MnPr2TlTe5 (No. 55) was studied in r2SCAN, where its volume equals 33.5 Å³/atom.